SrAgVTe3 (P21/m), (010) surface, 8.4 Å film; optPBE-vdW (remark: doubtful: it includes the strain energy of another functional's geometry); surface formation energy: 0.53 J/m^2
Nb2Ta4C5 (C2/m), (110) face, thickness t = 13.5 Å; DFT-PBEsol; surface formation energy: 3.15 J/m^2
Pt5Rh2Mo2 (C2/m), (100) face, thickness t = 8.2 Å; PET-OMat-S (machine-learned potential); surface formation energy: 2.05 J/m^2
CuAuBa2As2 (P-6m2), (11-20) face, thickness t = 6.6 Å; DFT (r2SCAN); surface formation energy: 0.73 J/m^2
Al2YLa (P4/mmm), (110) face, thickness t = 20.6 Å; DFT-PBEsol; surface formation energy: 1.09 J/m^2
Pd3Mg2As2 (C2/m), (100) face, thickness t = 9.5 Å; DFT (LDA) (remark: doubtful: it includes the strain energy of another functional's geometry); surface formation energy: 0.93 J/m^2
NbGe (P213), (001) face, thickness t = 10.2 Å; DFT (r2SCAN); surface formation energy: 1.78 J/m^2
AgKCsSb (Ama2), (110) face, thickness t = 10.2 Å; hybrid DFT (HSE06) (remark: doubtful: it includes the strain energy of another functional's geometry); surface formation energy: 0.38 J/m^2
IrScLiSb (F-43m), (110) face, thickness t = 9.0 Å; r2SCAN+D3(BJ)-ATM; surface formation energy: 1.37 J/m^2
Ti3Se4 (C2/m), (010) face, thickness t = 5.2 Å; PET-MAD-S 1.6 (machine-learned potential); surface formation energy: 0.76 J/m^2
Sn3Ge4C (P3m1), (11-20) face, thickness t = 4.0 Å; HISS (remark: doubtful: it includes the strain energy of another functional's geometry); surface formation energy: 0.66 J/m^2
CuBa2LiP2 (P-6m2), (11-20) face, thickness t = 10.7 Å; DFT (LDA) (remark: doubtful: it includes the strain energy of another functional's geometry); surface formation energy: 0.82 J/m^2
ferberite (WFeO4), (001) face, thickness t = 9.8 Å; DFT-PBEsol; surface formation energy: 1.00 J/m^2
IrLaCa2 (Pnma), (010) face, thickness t = 4.8 Å; hybrid DFT (HSE06) (remark: doubtful: it includes the strain energy of another functional's geometry); surface formation energy: 0.55 J/m^2
Ta3Mo (P4/nmm), (101) surface, 9.4 Å film; DFT (LDA) (remark: doubtful: it includes the strain energy of another functional's geometry); surface formation energy: 3.39 J/m^2
ZnRh5 (P4/mmm), (101) face, thickness t = 7.8 Å; SevenNet-0 (machine-learned potential); surface formation energy: 1.89 J/m^2
ZnIn2SnSb4 (I-42m), (100) surface, 16.0 Å film; DFT-PBEsol; surface formation energy: 0.68 J/m^2
Ga2Mo3VC2 (P3m1), (11-20) face, thickness t = 6.0 Å; PET-MAD-S 1.6 (machine-learned potential); surface formation energy: 2.44 J/m^2
HfPtPdCu (I-4m2), (100) surface, 5.9 Å film; SOGGA (remark: doubtful: it includes the strain energy of another functional's geometry); surface formation energy: 2.48 J/m^2
Sc3GeN (P4/mbm), (101) face, thickness t = 7.1 Å; MACE-MPA-0 (machine-learned potential); surface formation energy: 1.48 J/m^2
NiIrCaP2 (I-4m2), (100) face, thickness t = 5.9 Å; DFT-PBEsol; surface formation energy: 1.20 J/m^2
AlGa2Sr (Pnma), (010) face, thickness t = 10.4 Å; DFT-PBEsol; surface formation energy: 0.98 J/m^2
Cu2CdIn2Se5 (Cm), (010) surface, 6.2 Å film; SevenNet-l3i5 (machine-learned potential); surface formation energy: 0.32 J/m^2
Zr5Te4 (I4/m), (101) face, thickness t = 10.8 Å; hybrid DFT (HSE06) (remark: doubtful: it includes the strain energy of another functional's geometry); surface formation energy: 1.24 J/m^2
WHfMn2O8 (Cmmm), (010) face, thickness t = 7.0 Å; r2SCAN+rVV10 (remark: not the ground state); surface formation energy: 0.49 J/m^2
AlZnAg2Y4 (R-3m), (10-10) face, thickness t = 7.3 Å; PET-OMat-S (machine-learned potential); surface formation energy: 1.05 J/m^2
AuNb8 (I4/mmm), (100) face, thickness t = 4.8 Å; r2SCAN+SOC (remark: doubtful: it includes the strain energy of another functional's geometry); surface formation energy: 2.76 J/m^2
Ti5Te (Cmmm), (100) face, thickness t = 6.0 Å; DFT-PBEsol; surface formation energy: 1.57 J/m^2
Ag2ScY3 (P4/mmm), (101) face, thickness t = 17.0 Å; DFT (r2SCAN); surface formation energy: 1.17 J/m^2
CaIr2Zn4 (I4/mmm), (101) surface, 12.3 Å film; DFT (r2SCAN); surface formation energy: 1.53 J/m^2
Th2NBiO (I-4m2), (100) face, thickness t = 6.1 Å; DFT-PBEsol; surface formation energy: 1.35 J/m^2
PdTiSi (Pnma), (110) face, thickness t = 9.7 Å; r2SCAN+D3(BJ) (remark: doubtful: it includes the strain energy of another functional's geometry); surface formation energy: 2.65 J/m^2